| Compound | System | Functional | Remark | Result |
|---|---|---|---|---|
| chlorine-doped cubic-phase ZnS (F-43m) (Cl on 1.56% of S sites, 4.0×10²⁰ Cl atoms per cm³) | periodic array of neutral dopants, at the undoped r2SCAN lattice, no spin-orbit coupling | TASK on r²SCAN geometries | not checked against measurements | ratio of doped to pristine band group velocity at the Fermi level, with supercell folding corrected for 0.98; fraction of spectral weight remaining in the unfolded band at the Fermi surface (FS) 92 %; site-projected band weight on Cl (Fermi surface) 1.9 %; host band weight on the substitution site before doping (at the Fermi surface) 0.9 % |
| Mg-substituted GaAlAs2 (P-4m2, 3.12% of Al atoms replaced, dopant density 3.4×10²⁰ cm⁻³) | ordered alloy, periodic array of neutral dopants, at the undoped r2SCAN lattice, no spin-orbit coupling | TASK on r²SCAN geometries | not checked against measurements | ratio of doped to pristine band group velocity at the Fermi level, with supercell folding corrected for 0.94; fraction of spectral weight remaining in the unfolded band at the Fermi surface (FS) 90 %; site-projected band weight on Mg (Fermi surface) 0.5 %; host band weight on the substitution site before doping (at the Fermi surface) 0.2 % |
| BP (F-43m) with Ge on 6.25% of the B sites (2.7×10²¹ cm⁻³) | periodic array of neutral dopants, at the undoped r2SCAN lattice, no spin-orbit coupling | TASK on r²SCAN geometries | not checked against measurements | ratio of doped to pristine band group velocity at the Fermi level, with supercell folding corrected for 1.02; fraction of spectral weight remaining in the unfolded band at the Fermi surface (FS) 88 %; site-projected band weight on Ge (Fermi surface) 8.2 %; host band weight on the substitution site before doping (at the Fermi surface) 2.3 % |
| cubic ZnS (F-43m) with Al on 3.12% of the Zn sites (8.0×10²⁰ cm⁻³) | periodic array of neutral dopants, at the undoped r2SCAN lattice, no spin-orbit coupling | LAK on r²SCAN geometries | not checked against measurements | ratio of doped to pristine band group velocity at the Fermi level, with supercell folding corrected for 0.98; fraction of spectral weight remaining in the unfolded band at the Fermi surface (FS) 98 %; site-projected band weight on Al (Fermi surface) 2.8 %; host band weight on the substitution site before doping (at the Fermi surface) 1.4 % |
| Y-doped InGaZnO4 (R3m, 11.1% of Zn sites substituted, 1.4×10²¹ cm⁻³) | crystal with Ga and Zn in separate layers, periodic array of neutral dopants, at the undoped r2SCAN lattice, no spin-orbit coupling | LAK on r²SCAN geometries | not checked against measurements | ratio of doped to pristine band group velocity at the Fermi level, with supercell folding corrected for 0.99; fraction of spectral weight remaining in the unfolded band at the Fermi surface (FS) 97 %; site-projected band weight on Y (Fermi surface) 1.1 %; host band weight on the substitution site before doping (at the Fermi surface) 0.9 % |
| γ-InSe (R3m) with 3.12 at.% of the In sublattice occupied by Cd (5.3×10^20 cm^-3) | bulk layered crystal, periodic array of neutral dopants, site beside 3 Se and 1 In (in its layer's lower half, along z), at the undoped r2SCAN+rVV10 lattice, site symmetry 3m, no spin-orbit coupling | r²SCAN on r²SCAN+rVV10 geometries | not checked against measurements; another form is close in energy, and other methods may prefer it | ratio of doped to pristine band group velocity at the Fermi level, with supercell folding corrected for 0.98; fraction of spectral weight remaining in the unfolded band at the Fermi surface (FS) 85 %; site-projected band weight on Cd (Fermi surface) 3.6 %; host band weight on the substitution site before doping (at the Fermi surface) 0.9 % |
| Ga-doped Zn2SnO4 (P4122), 12.5% Ga_Zn, 3.1×10²¹ cm⁻³ | periodic array of neutral dopants, site beside 6 O, at the undoped r2SCAN lattice, site symmetry 2, no spin-orbit coupling | LAK on r²SCAN geometries | not checked against measurements; another form is close in energy, and other methods may prefer it | ratio of doped to pristine band group velocity at the Fermi level, with supercell folding corrected for 0.99; fraction of spectral weight remaining in the unfolded band at the Fermi surface (FS) 98 %; site-projected band weight on Ga (Fermi surface) 3.3 %; host band weight on the substitution site before doping (at the Fermi surface) 2.0 % |
| Se-doped β-Ga2O3 (C2/m, 5.56% of O sites substituted, 3.2×10²¹ cm⁻³) | periodic array of neutral dopants, site beside 3 Ga (1 of them tetrahedral), at the undoped r2SCAN lattice, no spin-orbit coupling | r2SCAN | not checked against measurements | conduction band velocity normalized to the undoped band's at the level one electron per dopant would reach (corrected for the dopant array's band folding) 0.99; Bloch character of the unfolded conduction band at the filling level for one electron per dopant atom 88 %; Se-projected weight of the conduction band at the EF expected for one electron per dopant 3.2 %; wavefunction weight of the undoped conduction band on the replaced atom, at the nominal Fermi level for one electron per impurity atom 3.3 % |
| SiGe (F-43m) with Zn on 3.12% of the Si sites (7.3×10²⁰ cm⁻³) | ordered alloy, periodic array of neutral dopants, at the undoped r2SCAN lattice, no spin-orbit coupling | HSE06 on r²SCAN geometries | not checked against measurements; the band is ill-defined at some k-points; the mass is rough, as the band is strongly mixed | ratio of doped to pristine band group velocity at the Fermi level, with supercell folding corrected for 0.97 |
| Sb-substituted Si3Ge (P-4m2, 1.04% of Si atoms replaced, dopant density 3.8×10²⁰ cm⁻³) | ordered alloy, periodic array of neutral dopants, site beside 2 Si and 2 Ge, at the undoped r2SCAN lattice, site symmetry mm2, no spin-orbit coupling | r2SCAN | not checked against measurements; another form is close in energy, and other methods may prefer it | ratio of doped to pristine band group velocity at the Fermi level, with supercell folding corrected for 1; fraction of spectral weight remaining in the unfolded band at the Fermi surface (FS) 99 %; site-projected band weight on Sb (Fermi surface) 2.5 %; host band weight on the substitution site before doping (at the Fermi surface) 0.7 % |
| F-doped α-Ga2O3 (R-3c) with 2.08% of the O sites substituted (1.3×10²¹ cm⁻³) | periodic array of neutral dopants, at the undoped r2SCAN lattice, no spin-orbit coupling | TASK on r²SCAN geometries | not checked against measurements | ratio of doped to pristine band group velocity at the Fermi level, with supercell folding corrected for 1; fraction of spectral weight remaining in the unfolded band at the Fermi surface (FS) 98 %; site-projected band weight on F (Fermi surface) 0.7 %; host band weight on the substitution site before doping (at the Fermi surface) 1.0 % |
| CdTe (space group F-43m) doped with 2.3×10²⁰ cm⁻³ As occupying 1.56% of the Te sublattice | periodic array of neutral dopants, at the undoped r2SCAN+rVV10 lattice, no spin-orbit coupling | r2SCAN | not checked against measurements | ratio of doped to pristine band group velocity at the Fermi level, with supercell folding corrected for 0.94; fraction of spectral weight remaining in the unfolded band at the Fermi surface (FS) 86 %; site-projected band weight on As (Fermi surface) 5.4 %; host band weight on the substitution site before doping (at the Fermi surface) 1.3 % |
| InAs (space group F-43m) doped with 5.6×10²⁰ cm⁻³ Sc occupying 3.12% of the In sublattice | periodic array of neutral dopants, at the undoped r2SCAN+rVV10 lattice, no spin-orbit coupling | LAK on r²SCAN geometries | not checked against measurements | conduction band velocity normalized to the undoped band's at the level one electron per dopant would reach (corrected for the dopant array's band folding) 0.85; Bloch character of the unfolded conduction band at the filling level for one electron per dopant atom 81 %; Sc-projected weight of the conduction band at the EF expected for one electron per dopant 7.3 %; wavefunction weight of the undoped conduction band on the replaced atom, at the nominal Fermi level for one electron per impurity atom 1.9 % |
| In2O3 (Ia-3) with Ce on 3.12% of the In sites (9.5×10²⁰ cm⁻³) | periodic array of neutral dopants, site beside 6 O, at the undoped r2SCAN lattice, site symmetry 2, no spin-orbit coupling | r2SCAN | not checked against measurements; another form is close in energy, and other methods may prefer it; the mass is rough, as the band is strongly mixed; dopant states pin the Fermi level, so the carrier count is an estimate | band velocity relative to the undoped band's (corrected for the array's band folding, conduction band, at the level that 0.5 electrons per dopant would reach) 0.86 |